DFT results

tetragonal NaGaI2 (P4/mmm)
functional: r2SCAN+rVV10
calculated minimum direct band gap: 1.54 eV
calculated SOC-corrected band gap: 1.50 eV

monoclinic BiAlGeO5 (C2/c)
functional: r2SCAN
number of electrons in occupied 6s states per Bi atom: 1.8
centroid of the occupied Bi 6s PDOS (E_VBM = 0): -8.19 eV
number of electrons in occupied 6p states per Bi atom: 1.3
centroid of the occupied Bi 6p PDOS (E_VBM = 0): -3.82 eV
number of electrons in occupied 3p states per Al atom: 0.7
centroid of the occupied Al 3p PDOS (E_VBM = 0): -4.34 eV